Calculated properties

crystal & space group & case & method & remark & result & experiment \\
\hline
langasite-type barium niobium gallium silicate & - & electron transport & HSE06 with spin–orbit coupling & - & Seebeck coefficient at 900 K (doping 1e+18 per cm³) -731 μV/K; Seebeck coefficient at 900 K (doping 1e+19 per cm³) -533 μV/K; Seebeck coefficient at 900 K (doping 1e+20 per cm³) -335 μV/K; Seebeck coefficient at 900 K (doping 1e+21 per cm³) -143 μV/K & - \\
MgRhB & P6$_2$22 & - & DFT-r2SCAN & - & phonon-limited resistivity at 300 K 130.0 μΩ cm & - \\
HfGeS$_4$ & Cmc2$_1$ & - & r2SCAN and r2SCAN+rVV10 & - & electronic permittivity 6.92; ionic permittivity 3.06; refractive index 2.63; birefringence 0.519; reflectance below the gap 0.202; electronic polarisability 20.5 Å³ per formula unit & - \\
YSb3O9 & P21/m & - & DFT-r2SCAN & - & rms displacement at 298 K (Y, a) 0.057 Å; rms displacement at 298 K (Y, b) 0.060 Å; rms displacement at 298 K (Y, c) 0.071 Å; rms displacement at 298 K (Sb, a) 0.053 Å; rms displacement at 298 K (Sb, b) 0.051 Å; rms displacement at 298 K (Sb, c) 0.053 Å & - \\
AlSiO3 & P-31m & - & DFT-r2SCAN & - & static dielectric constant 6.7 & - \\
BaSrZn$_2$O$_2$Se$_2$ & P3m1 & - & DFT-r2SCAN & signs depend on the cell's orientation & ions' part of the Pockels coefficient (r33) -2.06 pm/V; ions' part of the Pockels coefficient (r22) 0.38 pm/V; ions' part of the Pockels coefficient (r13) -0.22 pm/V; ions' part of the Pockels coefficient (r51) -0.21 pm/V & - \\
KPb$_2$Br$_5$ & I4/mcm & - & r2SCAN+rVV10 & - & energy above hull 0.0 meV/atom; cohesive energy 3.12 eV/atom; density 5.75 g/cm³; formation energy with spin-orbit coupling -1.234 eV/atom & KPb2Br5 (monoclinic, P21/c): density = 5.619 g/cm³ \\
Ba$_7$Bi$_4$O & C2/m & holes in the valence band & r2SCAN with spin–orbit coupling & The undoped crystal's own electrons and holes change the coefficient by 10 μV/K or more up to 10¹⁸ per cm³ at 600 K and up to 10¹⁹ at 900 K, and the second set's often at heavier doping and lower temperature too. Those values, of which some even have their sign reversed, hang on the gap, and on giving electrons and holes the same relaxation time. r2SCAN usually makes a gap too narrow. HSE06 gives these bands a gap of 1.09 eV & highest power factor over relaxation time (300 K) 6.1 ×10¹⁰ W/(m K² s); highest power factor over relaxation time (600 K) 5.8 ×10¹⁰ W/(m K² s); highest power factor over relaxation time (900 K) 5.5 ×10¹⁰ W/(m K² s) & - \\